Calculated properties

adsorbate-free MnO(100), reaction Mn* + SiCl4(g) → [1 Si in Mn's place, with 2 Cl adsorbed]* + MnCl2(g) at a top Mn atom (originally bonded to 5 O), surface area of 1.35 nm² per cell by rev-vdW-DF2//r²SCAN+rVV10 (remark: not checked against measurements) => reaction energy for the conversion step -2.06 eV